{"formula": "Al₅BiP₄", "sg": "No. 4", "xc": "r2SCAN+rVV10", "cell volume per atom [Å³ per atom]": 22.2}
{"formula": "CrGa₄Ge", "sg": "No. 12", "xc": "DFT (r2SCAN)", "heat of formation [eV per atom]": -0.04}
{"formula": "Cs₆CdTl₆Sn₆", "sg": "No. 148", "xc": "DFT (r2SCAN)", "D_calc [g/cm^3]": 5.96, "cohesion energy [eV per atom]": 2.18}
{"formula": "Au₂HfS₃", "sg": "No. 12", "xc": "r2SCAN+rVV10", "heat of formation [eV per atom]": -0.76}
{"formula": "SrCu₂Sn₂Bi₄", "sg": "No. 10", "xc": "DFT (r2SCAN)", "heat of formation [eV per atom]": -0.19}
{"formula": "MnIr₇", "sg": "No. 225", "xc": "DFT (r2SCAN)", "μ_0M_s [T]": 0.00, "absolute DOS spin polarization at EF [%]": 0.00}
{"formula": "RuSb", "sg": "No. 62", "xc": "DFT (r2SCAN)", "magnetization M [μB/atom]": 0.00}
{"formula": "CsK₄BaMg₈Ga₈(NO)F₄₈·2H₂O", "sg": "No. 1", "xc": "DFT (r2SCAN)", "modulus of elasticity in shear [GPa]": 34, "Young's modulus [GPa]": 84}
{"formula": "Al4GeC2", "sg": "P-3m1", "xc": "DFT (r2SCAN)", "D_calc [g/cm^3]": 3.54, "E_compound − E_competing phases [meV atom⁻¹]": 94, "cohesion energy [eV per atom]": 4.83, "DOS at the Fermi level [per eV per atom]": 0.14}
{"formula": "AlMo₄N₈", "sg": "No. 147", "case": "NSP calculation", "xc": "DFT (r2SCAN)", "D_calc [g/cm^3]": 4.74, "cohesion energy [eV per atom]": 5.43}
{"formula": "WNF", "sg": "Pnma", "xc": "DFT (r2SCAN)", "D_calc [g/cm^3]": 9.66, "E_compound − E_competing phases [meV atom⁻¹]": 423, "cohesion energy [eV per atom]": 5.56, "DOS at the Fermi level [per eV per atom]": 0.32}
{"formula": "Rb₂SrMn₄P₄", "sg": "No. 166", "xc": "r2SCAN+rVV10", "magnetization M [μB/atom]": 0.00}
{"formula": "rock-salt scandium(III) nitride", "xc": "DFT (r2SCAN)", "D_calc [g/cm^3]": 4.30, "cohesion energy [eV per atom]": 6.59, "measured": "density 4.298 g/cm³ (X-ray), cohesive energy 6.7 eV per atom (rock-salt)"}
{"formula": "Ba2Mn2F11", "sg": "P32", "xc": "r2SCAN+U", "calculated smallest direct gap [eV]": 1.43}
{"formula": "NaCl-type chromium(II) telluride(100)", "xc": "DFT (r2SCAN)", "E_vac − EF [eV]": 4.28}
{"formula": "MnInO₂(BO₃)", "sg": "No. 14", "xc": "r2SCAN+U", "remark": "the magnetic order is undecided", "largest atomic magnetic moment [μ_B]": 2.67, "μ_0M_s [T]": 0.44, "E(lowest non-FM order) − E(FM) [meV per magnetic atom]": 0.0}
{"formula": "V₆CoNi", "sg": "No. 200", "xc": "DFT (r2SCAN)", "D_calc [g/cm^3]": 7.11, "E_compound − E_competing phases [meV atom⁻¹]": 3, "cohesion energy [eV per atom]": 4.84, "DOS at the Fermi level [per eV per atom]": 0.98}
{"formula": "Zn2SbN3", "sg": "Imm2", "xc": "DFT (r2SCAN)", "D_calc [g/cm^3]": 6.33, "E_compound − E_competing phases [meV atom⁻¹]": 79, "cohesion energy [eV per atom]": 3.27}
{"formula": "InTe₂", "sg": "No. 194", "xc": "r2SCAN+rVV10", "heat of formation [eV per atom]": -0.15}
{"formula": "CaFeO3", "sg": "Pnma", "xc": "r2SCAN+U", "heat of formation [eV per atom]": -2.23}
{"formula": "platinous sulfide", "sg": "No. 139", "xc": "hybrid DFT (HSE06)", "calculated Eg [eV]": 0.96, "measured": "PtS (tetragonal, B17, P42/mmc): optical gap 0.8 eV (polycrystal)"}
{"formula": "Cr2NbN2", "sg": "P-3", "xc": "r2SCAN+rVV10", "calculated Eg [eV]": 0.00}
{"formula": "V₄O₉(OH)", "sg": "No. 39", "xc": "r2SCAN+U", "modulus of elasticity in shear [GPa]": 30, "Young's modulus [GPa]": 76}
{"formula": "Au₂SbO₃", "sg": "No. 14", "xc": "r2SCAN+rVV10", "cell volume per atom [Å³ per atom]": 13.3}